Crystal; Space group; Functional; Remark; Result
PrMoO4; C2/c; HSE; 4f moments left out; largest sphere-integrated Mo moment magnitude 0.47 μ_B
CdMn3Br8; R-3m, No. 166; r2SCAN+U+rVV10; -; "number of electrons in occupied 4d states per Cd atom 10; Cd 4d-band center vs. VBM (occupied states) -7.54 eV; number of electrons in occupied 3d states per Mn atom 5.2; Mn 3d-band center vs. VBM (occupied states) -3.23 eV; number of electrons in occupied 4p states per Br atom 5.6; Br 4p-band center vs. VBM (occupied states) -2.12 eV"
LaY4S5; Immm, No. 71; r²SCAN; -; "average atomic basin volume of lanthanum from Bader analysis 21.6 Å3; average atomic basin volume of yttrium from Bader analysis 15.6 Å3; average atomic basin volume of sulfur from Bader analysis 27.2 Å3"
LaSc2Au4Zn; R-3m, No. 166; r²SCAN; -; "ε_2^inter(3 eV) 7.5; ε_2^inter(5 eV) 9.0"
Cs2YCu3F12; C2/m, No. 12; r²SCAN; -; calculated bandgap 0.00 eV
Ca3Cu6Ga2; Im-3m, No. 229; r²SCAN; -; "CIE L* 80; a* value 1; CIELAB yellow-blue coordinate b* 9; colour coordinate C* (CIELAB) 9"
C7H8O9PbS; P-1, No. 2; r2SCAN+rVV10; -; "calculated minimum direct band gap 3.53 eV; calculated band gap with SOC 3.45 eV"
Sc2CuIn; P4/mmm, No. 123; r²SCAN; -; "average net Bader charge per Sc atom 1.44 e; average net Bader charge per Cu atom -1.58 e; average net Bader charge per In atom -1.29 e"